| Compound | System | Method | Remark | Result |
|---|---|---|---|---|
| m-HfO₂(-111) carrying 2.3 terminal OH/nm², 2.3 bridging OH/nm² and 2.3 H₂O/nm² | reaction O-H* + Ta(NMe2)5 → O-Ta(NMe2)4* + HNMe2 (first ligand exchange), 1.31 nm² cell | ωB97M-V//r²SCAN+rVV10 | r2SCAN+rVV10 missed its lab check on barriers; the path ends above the lowest product, and the step's own rise may be far lower | overall energy barrier including desorption (largest rise from any state to a later one) 0.83 eV |
| outward diffusion of F at the Rh(111) surface | the most weakly bound atom of an adsorbed layer of 5.3 F atoms/nm² (3 per cell), with the others left on the surface, from its most stable site 2.15 to 4.3 Å deep to that on the surface | r²SCAN+rVV10 on rescaled rev-vdW-DF2 geometries | not checked against measurements; the slab may have a lower magnetic state; a host atom moved far off its site; metastable, as a structure with a displaced host atom lies lower; a lower route may have been missed | energy barrier for the entire pathway, neglecting zero-point vibrational energy 1.10 eV |
| hydroxylated α-cristobalite SiO₂(101) (4.9 OH/nm², single silanols) | etch step (*NH)Si(CH3)3 + HF(g) + H2O(g) → *NH2 + H2O(g) + SiF(CH3)3(g) (HF breaking the last Si-N back bond, with H2O as the proton's relay), 1.63 nm² cell | r²SCAN+rVV10 | this method missed its lab check on barriers; a better way to the gas may need less | overall energy barrier (largest increase from any state to a subsequent one, including desorption) 1.24 eV |
| α-Al₂O₃(0001), hydroxylated, 15.3 bridging OH groups/nm² | reaction O-AlBr2* + H2O → O-AlBr(OH)* + HBr (co-reactant's ligand exchange; following O-H* + AlBr3 → O-AlBr2* + HBr; the grafted Al is bonded to one O and two OH of the surface), 1.37 nm² cell | ωB97M-V//r²SCAN+rVV10 | r2SCAN+rVV10 missed its lab check on barriers; a lower path may exist; other bonds change too; the saddle may be that of another motion | overall energy barrier including desorption (largest rise from any state to a later one) 0.96 eV |
| diffusion of F toward the bulk at the stepped Ir(211) surface | the most weakly bound atom of an adsorbed layer of 5.5 F atoms/nm² (4 per cell), with the others left on the surface, from its most stable site on the surface to that up to 2.15 Å deep | RPBE on rescaled rev-vdW-DF2 geometries | not checked against measurements; the saddle leads to a state with a displaced host atom | energy barrier for the entire pathway, neglecting zero-point vibrational energy 5.01 eV |
| ZnF2(110) | ligand transfer F* + HCOOH → HCOO* + HF, which hands HCOO to a top Zn atom (originally bonded to 5 F), 1.65 nm² cell | rev-vdW-DF2//r²SCAN+rVV10 | r2SCAN+rVV10 missed its lab check on barriers; the product has a lower form | overall barrier including desorption (largest rise from any state to a later one) 1.10 eV |
| inward migration of N at the ZrSi₂(021) surface with Si termination | axes c < a < b, the most weakly bound atom of an adsorbed layer of 9.8 N atoms/nm² (6 per cell), with the others left on the surface, from its most stable site on the surface to that up to 2.58 Å deep | RPBE on rescaled rev-vdW-DF2 geometries | not checked against measurements; the layer reconstructs the surface, and other reconstructions may be lower | energy barrier for the entire pathway, neglecting zero-point vibrational energy 0.51 eV |
| N out-diffusion at the Si-terminated hex-MoSi₂(10-11) surface | the most weakly bound atom of an adsorbed layer of 5.6 N atoms/nm² (4 per cell), with the others left on the surface, from its most stable site 2.15 to 4.3 Å deep to that up to 2.15 Å deep | RPBE on rescaled rev-vdW-DF2 geometries | not checked against measurements; the layer reconstructs the surface, and other reconstructions may be lower; a lower route may have been missed | energy barrier for the entire pathway, neglecting zero-point vibrational energy 0.61 eV |
| amorphous InGaZnO4 with 6.9 OH per nm² | reaction O-H* + O-AlEt2* → (O)2AlEt* + C2H6 (later ligand exchange; following O-H* + AlEt3 → O-AlEt2* + C2H6; the grafted Al is bonded to one O and one OH of the surface), 1.16 nm² cell | HSE06-D3(BJ)//r²SCAN+rVV10 | r2SCAN+rVV10 missed its lab check on barriers; one patch of a glass that a learned potential made; other bonds change too; the path ends above the lowest product, and the step's own rise may be far lower; the products lie above the transition state; the saddle covers only part of the step | overall energy barrier including desorption (largest rise from any state to a later one) 1.23 eV |
| Ge(100)-(2×1) with one OH and one H per dimer, all OH on the same side of the dimer row | reaction O-H* + Zr(NMe2)4 → O-Zr(NMe2)3* + HNMe2 (first ligand exchange), 1.28 nm² cell | HSE06-D3(BJ)//r²SCAN+rVV10 | r2SCAN+rVV10 missed its lab check on barriers; no saddle was found; the barrier from the intact adsorbed state is unknown | overall energy barrier including desorption (largest rise from any state to a later one) 0.88 eV |
| inward migration of N at the ScSi(010) surface with Sc termination | axes c < a < b, the most weakly bound atom of an adsorbed layer of 10.3 N atoms/nm² (6 per cell), with the others left on the surface, from its most stable site up to 2.15 Å deep to that 2.15 to 4.3 Å deep | rev-vdW-DF2 | not checked against measurements | energy barrier for the entire pathway, neglecting zero-point vibrational energy 1.37 eV; zero-point vibrational energy (ZPVE) correction to the barrier height -0.03 eV; attempt frequency at 300 °C 7.3e+12 s⁻¹ |
| inward migration of S at the Al₃Ta(110) surface with Al termination | 1.4 S atoms/nm², from its most stable site on the surface to that 2.15 to 5 Å deep | BEEF-vdW on rescaled rev-vdW-DF2 geometries | not checked against measurements; the saddle leads to a state with a displaced host atom | energy barrier for the entire pathway, neglecting zero-point vibrational energy 6.32 eV |
| inward diffusion of sulfur at the Si-terminated (011) face of RhSi with the MnP structure | axes b < a < c, 1.3 S atoms/nm², from its most stable site on the surface to that up to 2.15 Å deep | r²SCAN+rVV10 on rescaled rev-vdW-DF2 geometries | not checked against measurements; the saddle leads to a state with a displaced host atom | energy barrier for the entire pathway, neglecting zero-point vibrational energy 4.15 eV |